| crystal | symmetry | case | method | remark | total energy per atom referenced to the wurtzite (B4) structure [meV per atom] |
|---|---|---|---|---|---|
| B1 ZnTe | - | - | r2SCAN+D3(BJ) | doubtful: it includes the strain energy of another functional's geometry | 305.2 |
| B3 BeSe | - | - | LDA (VWN) | doubtful: it includes the strain energy of another functional's geometry | -5.62 |
| ZnO | F-43m | - | rigid-ion Morse (force field) | - | 20.66 |
| AlN | P6_3/mmc | starting model isostructural with NiAs | PBE+D3(BJ) | doubtful: it includes the strain energy of another functional's geometry | 271.8 |
| NiAs-type AlAs | P63/mmc | - | GFN1-xTB (tight binding) | doubtful: it relaxed to a cell whose proportions differ from the given one's by over 8% | -42.37 |
| zinc blende GaN | F-43m | - | DFT-LDA | doubtful: it includes the strain energy of another functional's geometry | 5.48 |
| NbN | Fm-3m | - | GGA-PBE | doubtful: it includes the strain energy of another functional's geometry | -204.0 |
| wurtzite MgTe | - | initial space group Cmc21 | PET-OMat-S (machine-learned potential) | - | 0.00 |
| SiGe | Pm | - | GFN1-xTB (tight binding) | - | -26.53 |
| zinc blende AgI | - | initial structure: I-4m2 | PBE+SOC | - | -0.85 |
| InSb | Immm | - | WC | doubtful: it includes the strain energy of another functional's geometry | 38.38 |
| CuI | P3m1 | - | PET-OMat-S (machine-learned potential) | doubtful: it includes the strain energy of another functional's geometry | 2.72 |